Simulation summary

compound	space group	case	method	hydrogen adsorption energy calculated with the HSE06 hybrid functional [eV]
Ba3V2S8	C2/c	(100) surface, slab: large	the study of adsorption in HSE06 (starting from r2SCAN's structures)	0.25